Simulation summary

Formula; Symmetry; Theory; Result
rhombohedral CsNa2Cu3As2; R-3m; DFT-r2SCAN; "5p orbital population per Cs atom (occupied states) 6.0; occupied Cs 5p band center relative to the valence band maximum -9.54 eV; 3d orbital population per Cu atom (occupied states) 9.8; occupied Cu 3d band center relative to the valence band maximum -2.62 eV; 4s orbital population per As atom (occupied states) 1.7; occupied As 4s band center relative to the valence band maximum -10.60 eV"
C10H16F6N10O2Si; P-1; r²SCAN+rVV10; "2p orbital population per N atom (occupied states) 3.7; occupied N 2p band center relative to the valence band maximum -5.09 eV; 1s orbital population per H atom (occupied states) 0.5; occupied H 1s band center relative to the valence band maximum -7.24 eV; 2p orbital population per F atom (occupied states) 5.7; occupied F 2p band center relative to the valence band maximum -3.79 eV"
Mn3Pd3Pt2; Cmmm; DFT-r2SCAN; "3d orbital population per Mn atom (occupied states) 5.4; manganese 3d band centre (filled states only, Fermi level at zero) -3.08 eV; 4d orbital population per Pd atom (occupied states) 9.4; palladium 4d band centre (filled states only, Fermi level at zero) -2.90 eV; 5d orbital population per Pt atom (occupied states) 9.1; platinum 5d band centre (filled states only, Fermi level at zero) -3.10 eV"
rhombohedral Pb8Cd(BO3)6; R-3; DFT-r2SCAN; "2p orbital population per B atom (occupied states) 1.0; occupied B 2p band center relative to the valence band maximum -4.45 eV; 2p orbital population per O atom (occupied states) 4.9; occupied O 2p band center relative to the valence band maximum -2.88 eV"
KCdInCl4; P21/m; r²SCAN+rVV10; "3p orbital population per K atom (occupied states) 6.0; occupied K 3p band center relative to the valence band maximum -12.41 eV; 4d orbital population per Cd atom (occupied states) 10; occupied Cd 4d band center relative to the valence band maximum -7.62 eV; 5s orbital population per In atom (occupied states) 1.9; occupied In 5s band center relative to the valence band maximum -1.75 eV"
orthorhombic Sc2Pt4AlSn; Amm2; DFT-r2SCAN; "3d orbital population per Sc atom (occupied states) 1.8; scandium 3d band centre (filled states only, Fermi level at zero) -2.68 eV; 5d orbital population per Pt atom (occupied states) 9.0; platinum 5d band centre (filled states only, Fermi level at zero) -3.61 eV; 3p orbital population per Al atom (occupied states) 2.2; aluminum 3p band centre (filled states only, Fermi level at zero) -3.83 eV"
La2Ni3Ga4Al; P-4m2; DFT-r2SCAN; "4s orbital population per Ga atom (occupied states) 1.1; gallium 4s band centre (filled states only, Fermi level at zero) -6.50 eV; 4p orbital population per Ga atom (occupied states) 2.3; gallium 4p band centre (filled states only, Fermi level at zero) -2.73 eV; 3p orbital population per Al atom (occupied states) 2.2; aluminum 3p band centre (filled states only, Fermi level at zero) -3.50 eV"
monoclinic Sr2CoPtO6; P21/c; r²SCAN+U; "3d orbital population per Co atom (occupied states) 6.8; cobalt 3d band centre (filled states only, Fermi level at zero) -5.16 eV; 5d orbital population per Pt atom (occupied states) 7.3; platinum 5d band centre (filled states only, Fermi level at zero) -4.69 eV; 2p orbital population per O atom (occupied states) 5.1; oxygen 2p band centre (filled states only, Fermi level at zero) -2.88 eV"
CuPdGaO4; Imma; r²SCAN+U; "3d orbital population per Cu atom (occupied states) 9.7; occupied Cu 3d band center relative to the valence band maximum -1.12 eV; 4d orbital population per Pd atom (occupied states) 8.0; occupied Pd 4d band center relative to the valence band maximum -4.23 eV; 4s orbital population per Ga atom (occupied states) 0.5; occupied Ga 4s band center relative to the valence band maximum -6.55 eV"
CaScMg2; P4/mmm; DFT-r2SCAN; "3d orbital population per Sc atom (occupied states) 2.1; scandium 3d band centre (filled states only, Fermi level at zero) -0.90 eV"
hexagonal ScAu3Al2; P63/mmc; DFT-r2SCAN; "3d orbital population per Sc atom (occupied states) 1.9; scandium 3d band centre (filled states only, Fermi level at zero) -2.37 eV; 5d orbital population per Au atom (occupied states) 9.6; gold 5d band centre (filled states only, Fermi level at zero) -5.72 eV; 3p orbital population per Al atom (occupied states) 2.5; aluminum 3p band centre (filled states only, Fermi level at zero) -4.21 eV"
Mg8SnBi2; C2/m; DFT-r2SCAN; "5s orbital population per Sn atom (occupied states) 1.8; tin 5s band centre (filled states only, Fermi level at zero) -7.54 eV; 5p orbital population per Sn atom (occupied states) 4.1; tin 5p band centre (filled states only, Fermi level at zero) -2.83 eV; 6s orbital population per Bi atom (occupied states) 1.9; bismuth 6s band centre (filled states only, Fermi level at zero) -11.35 eV"
monoclinic C2H8AuBrN4S2; C2/c; r²SCAN+rVV10; "5d orbital population per Au atom (occupied states) 9.6; occupied Au 5d band center relative to the valence band maximum -2.90 eV; 2p orbital population per C atom (occupied states) 1.9; occupied C 2p band center relative to the valence band maximum -6.81 eV; 2p orbital population per N atom (occupied states) 4.1; occupied N 2p band center relative to the valence band maximum -6.62 eV"
monoclinic C19H13IN2O2; P21; r²SCAN+rVV10; "2p orbital population per C atom (occupied states) 2.7; occupied C 2p band center relative to the valence band maximum -5.03 eV; 1s orbital population per H atom (occupied states) 0.7; occupied H 1s band center relative to the valence band maximum -5.65 eV; 2p orbital population per O atom (occupied states) 4.6; occupied O 2p band center relative to the valence band maximum -3.81 eV"
La2Pt4GeP3; P-4m2; DFT-r2SCAN; "4s orbital population per Ge atom (occupied states) 1.4; germanium 4s band centre (filled states only, Fermi level at zero) -8.94 eV; 4p orbital population per Ge atom (occupied states) 2.7; germanium 4p band centre (filled states only, Fermi level at zero) -4.02 eV; 3p orbital population per P atom (occupied states) 3.5; phosphorus 3p band centre (filled states only, Fermi level at zero) -4.73 eV"
monoclinic LuTiO3Br; C2/m; DFT-r2SCAN; "2p orbital population per O atom (occupied states) 4.9; occupied O 2p band center relative to the valence band maximum -2.51 eV; 4p orbital population per Br atom (occupied states) 5.4; occupied Br 4p band center relative to the valence band maximum -1.45 eV"